Crystal & System & Functional & Remark & Core-level Zn 2p binding-energy shift (relative to its element's mean in the defect-free film) [eV] \\
\hline
amorphous Ga-Zn oxide (Ga:Zn = 1:5) & Zn atom (neighbours O at 1.92, 1.97 and 2.07 Å; H at 1.61 Å; nearest metal Zn at 2.76 Å; 1.61 Å from the defect) at interstitial H (charge -1; as H on metal; nearest metals Zn at 1.6 Å, Zn at 1.7 Å, Zn at 2.7 Å, Zn at 2.9 Å and Zn at 3.0 Å) & r²SCAN ΔSCF & not checked against measurements; a learned potential made the glass; usually not the lowest form at this charge; includes a lasting rearrangement of the glass; without the cell's charged background, about 0.2 eV higher per unit of positive charge & 0.37 \\